{"formula": "monoclinic hafnium dioxide", "sg": "No. 14", "case": "C-Sn pair (C_O–Sn_Hf), charge +1, spin 1/2, on the O site with 3 Hf at a mean 2.08 Å, about C1 symmetry, nucleus: O with 3 Hf at 2.10 to 2.16 Å, 2.72 Å from the atom with the most spin", "xc": "HSE06", "remark": "this charge is never the stable one", "principal ¹⁷O hyperfine value (smallest in size) [MHz]": -6.77, "principal ¹⁷O hyperfine value (middle in size) [MHz]": -7.06, "principal ¹⁷O hyperfine value (largest in size) [MHz]": -23.1, "core-polarization part of the isotropic ¹⁷O hyperfine coupling [MHz]": 4.18}
{"formula": "sapphire (aluminium oxide)", "case": "Hf-Mg pair (Hf_Al–Mg_Al), charge -1, spin 1/2, about C3 symmetry, nucleus: O with 2 Al at 1.82 Å, 1 Mg at 2.13 Å and 1 Hf at 2.14 Å, 2.14 Å from the atom with the most spin, mean of 3 alike", "xc": "HSE06", "principal ¹⁷O hyperfine value (smallest in size) [MHz]": -6.11, "principal ¹⁷O hyperfine value (middle in size) [MHz]": -6.49, "principal ¹⁷O hyperfine value (largest in size) [MHz]": -14.2, "core-polarization part of the isotropic ¹⁷O hyperfine coupling [MHz]": 1.28}
{"formula": "β-gallia", "sg": "No. 12", "case": "Hf-vacancy pair (Hf_Ga–V_Ga), charge -1, spin 1/2, on the Ga site with 4 O at a mean 1.84 Å and the Ga site with 4 O at a mean 1.84 Å, about Cs symmetry, nucleus: O with 3 Ga at 1.86 to 2.04 Å, 2.73 Å from the atom with the most spin, mean of 2 alike", "xc": "HSE06", "remark": "this charge is never the stable one", "principal ¹⁷O hyperfine value (smallest in size) [MHz]": 1.69, "principal ¹⁷O hyperfine value (middle in size) [MHz]": 1.81, "principal ¹⁷O hyperfine value (largest in size) [MHz]": -13.6, "core-polarization part of the isotropic ¹⁷O hyperfine coupling [MHz]": 4.02}
{"formula": "monoclinic ZrO2", "sg": "P21/c", "case": "Ta on Zr's site next to interstitial O, charge 0, spin 1/2, about C1 symmetry, nucleus: O with 3 Zr at 2.04 to 2.18 Å, 2.56 Å from the atom with the most spin", "xc": "HSE06", "remark": "this charge is never the stable one", "principal ¹⁷O hyperfine value (smallest in size) [MHz]": -2.12, "principal ¹⁷O hyperfine value (middle in size) [MHz]": -2.18, "principal ¹⁷O hyperfine value (largest in size) [MHz]": -17.4, "core-polarization part of the isotropic ¹⁷O hyperfine coupling [MHz]": 4.03}